α-cristobalite SiO2(101) with 2.4 OSiMe3 and 2.4 OH per nm², Si atom (in F2Si; bonded to 2 F, and to C and Si of the surface) of reacted SiF2 (turned into CH3F2Si (with CH3 from the slab, on Si)), coverage 0.61 per nm²
functional: r2SCAN+rVV10
remark: one of several forms of this termination; other products may be lower
d_min(Si–F): 1.60 Å
longest Si–F bond length: 1.62 Å
adsorbate–substrate bond distance d(Si–C): 1.84 Å
distance from Si to the surface Si atom it is bonded to: 2.37 Å
height above the topmost non-hydrogen atom of the adsorbate-free surface: -1.2 Å

monoclinic HfO2 (space group P21/c), Ba on Hf's site next to Ta on Hf's site, in its lowest form at each charge
functional: r²SCAN
remark: the spin is unsure; the pair may not be bound; one charge would lose its carrier to a band; not checked against measurements
(3-/2-) charge transition level above the VBM: 4.78 eV
pressure coefficient of ε(-2/-3) − E_V: 30 meV/GPa
pressure coefficient of the energy separation from the (-2/-3) level up to the CBM: -25 meV/GPa